Computed values

We ran hybrid DFT (HSE06) on the (11-20) surface of Si4CGe3 in P3m1 (3.7 Å film) and found that its CBM depth below vacuum is 4.22 eV. When a 2D sheet of Cu2TeCl6 in No. 148 (thickness 1 layer) is calculated with r2SCAN+D3(BJ), the CBM depth below vacuum is 4.32 eV. We ran DFT (PBEsol) on the (100) surface plane of molybdenum ruthenium telluride (Mo2RuTe4) in No. 2 (13.8 Å thick film) and found that its CBM depth below vacuum is 4.35 eV. We ran r2SCAN+rVV10 on the (100) surface of Sr2CuCrO3S in P4/nmm (9.7 Å film) and found that its CBM depth below vacuum is 2.07 eV. When a 2D sheet of Ga3In3STe5 in No. 8 (2 layers thick) is calculated with DFT (LDA) (remark: doubtful), the CBM depth below vacuum is 4.29 eV. We ran rVV10 on a 2D sheet of Sr2TeBr2 in No. 166 (thickness 1 layer) and found that its CBM depth below vacuum is 3.10 eV. When a sheet of CoCl3 in C2/m (1 layer) is calculated with hybrid DFT (HSE06), the CBM depth below vacuum is 4.77 eV. When a 2D sheet of alpha-MgCl2 in No. 166 (2 layers thick) is calculated with HSE06+D3, the CBM depth below vacuum is 1.84 eV. We ran HSE06+D3 on a 2D sheet of Mo4S5Se2Te in No. 6 (2 layers thick) (remark: doubtful) and found that its CBM depth below vacuum is 3.54 eV. We ran HISS on the (001) surface plane of gallium aluminum nitride (GaAl4N5) in No. 71 (14.4 Å thick film) and found that its CBM depth below vacuum is 2.67 eV. We ran HSEsol+SOC on a (001) surface slab of copper bismuth oxide (CuBiO3) (thickness ≈ 13 Å, indices referred to the ordered cell, Sb substituted for the outermost Bi) and found that its CBM depth below vacuum is 5.36 eV. We ran LAK on GeSi3(110) surface in No. 122 (H-terminated 3.9 Å slab) and found that its CBM depth below vacuum is 2.60 eV.